Computed values

r2SCAN meta-GGA run on AmMg3P3 in P63/mmc finished: avg. Im ε_inter for λ from 800 to 2500 nm = 4.8
r2SCAN meta-GGA run on hexagonal BaRu2In9 in P6/mmm finished: avg. Im ε_inter for λ from 800 to 2500 nm = 22
r2SCAN meta-GGA run on tetragonal SrCu2Sb2 in P4/nmm finished: avg. Im ε_inter for λ from 800 to 2500 nm = 12
r2SCAN meta-GGA run on tetragonal La2Ir4Ge3Sb in P-4m2 finished: avg. Im ε_inter for λ from 800 to 2500 nm = 32
r2SCAN+rVV10 run on tetragonal TiSiTe in P4/nmm finished: avg. Im ε_inter for λ from 800 to 2500 nm = 13
r2SCAN meta-GGA run on tetragonal ScRu2Sn in P4/mmm finished: avg. Im ε_inter for λ from 800 to 2500 nm = 10
r2SCAN meta-GGA run on Ca2Zn2Ge in C2/m finished: avg. Im ε_inter for λ from 800 to 2500 nm = 23
r2SCAN meta-GGA run on orthorhombic La3Ir2Pt2Ge4 in Immm finished: avg. Im ε_inter for λ from 800 to 2500 nm = 26
r2SCAN meta-GGA run on HfZrAgAu in P4mm finished: avg. Im ε_inter for λ from 800 to 2500 nm = 16
r2SCAN+rVV10 run on rhombohedral Ba2RhIr in R3m finished: avg. Im ε_inter for λ from 800 to 2500 nm = 16
r2SCAN+rVV10 run on LaBiS in I4/mmm finished: avg. Im ε_inter for λ from 800 to 2500 nm = 5.3
r2SCAN meta-GGA run on rhombohedral La3ZrAl8 in R3m finished: avg. Im ε_inter for λ from 800 to 2500 nm = 49
r2SCAN meta-GGA run on tetragonal MnCo2Al3 in P4/mmm finished: avg. Im ε_inter for λ from 800 to 2500 nm = 29
r2SCAN meta-GGA run on orthorhombic As3P in Pmm2 finished: avg. Im ε_inter for λ from 800 to 2500 nm = 39
r2SCAN meta-GGA run on BaSrPd3P3 in Immm finished: avg. Im ε_inter for λ from 800 to 2500 nm = 17
r2SCAN meta-GGA run on trigonal Zr2Ni4ZnAl in P-3m1 finished: avg. Im ε_inter for λ from 800 to 2500 nm = 30